DFT results

CoCp(CO)2 adsorbed on Si-terminated CoSi2(111) precovered with 1.3 Co(Cp) per nm² (1.49 nm² cell) was studied in RPBE//rev-vdW-DF2 (remark: the same calculation in rev-vdW-DF2 missed its lab check on clean surfaces; an adsorbed state may be short-lived), where its adsorption energy (negative if bound) equals 0.56 eV and its change in adsorption energy from the clean surface (positive if weaker) equals 0.51 eV.

H2 adsorbed on the Mo(321) surface precovered with 10.8 × 10^14 O atoms/cm² (1.11 nm² cell) was studied in optB88-vdW//rev-vdW-DF2 (remark: the same calculation in rev-vdW-DF2 missed its lab check on clean surfaces), where its adsorption energy (negative if bound) equals -0.42 eV.

Within r²SCAN+rVV10, GaEt3 adsorbed on hydroxylated monoclinic HfO2(-111), with 2.3 terminal OH, 2.3 bridging OH and 2.3 H2O per nm² (coverage 0.76 per nm², intact) (remark: not checked against measurements; a bond of the surface opens) is found to have an adsorption energy (negative if bound) of -1.30 eV.

NO on OH/H-terminated Si(100)-(2×1), one of each per dimer, with the OH groups all on one side of the dimer row (coverage 0.85 per nm², intact) was studied in RPBE-D3//r²SCAN+rVV10 (remark: not checked against measurements; at best metastable, as a reacted form is lower in r2SCAN+rVV10), where its adsorption energy (negative if bound) equals -0.18 eV.

HCl adsorbed on Si-terminated ZrSi2(021) (axes c < a < b) was studied in r²SCAN+rVV10//rev-vdW-DF2 (remark: the same calculation in rev-vdW-DF2 missed its lab check; some starts fell apart, so it may be short-lived), where its adsorption energy (negative if bound) equals -0.24 eV.

HNMe2 adsorbed on bare β-Si3N4(0001) (coverage 0.67 per nm², intact) was studied in HSE06-D3//r²SCAN+rVV10 (remark: not checked against measurements; the surface is metastable, as it has a lower form), where its adsorption energy (negative if bound) equals -3.07 eV.

HfCp(NMe2)3 adsorbed on bare rutile TiO2(110) (coverage 0.87 per nm², intact) was studied in ωB97M-V//r²SCAN+rVV10 (remark: not checked against measurements; depends on the slab's thickness; at best metastable, as a reacted form is lower in r2SCAN+rVV10), where its adsorption energy (negative if bound) equals -1.50 eV.

acetic acid adsorbed on Si0.5Ge0.5(100), with OH on each dimer's Si and H on its Ge, on alternate sides of the row (coverage 0.82 per nm², intact) was studied in rev-vdW-DF2//r²SCAN+rVV10 (remark: not checked against measurements; one random arrangement of the alloy; at best metastable, as a reacted form is lower in r2SCAN+rVV10), where its adsorption energy (negative if bound) equals -0.86 eV.